Computed values

SnRh₃La₆ [P2₁/m, no. 11] by r2SCAN meta-GGA => La 5d orbital occupancy per atom 2.0, DOS-weighted average of E − EF over occupied La 5d states -1.92 eV, La 4f orbital occupancy per atom 0.2, DOS-weighted average of E − EF over occupied La 4f states -1.99 eV, Rh 4d orbital occupancy per atom 8.3, DOS-weighted average of E − EF over occupied Rh 4d states -2.66 eV
Pd3Cu2Ga4 [C2/m] by r2SCAN meta-GGA => Ga 4p orbital occupancy per atom 2.2, DOS-weighted average of E − EF over occupied Ga 4p states -4.13 eV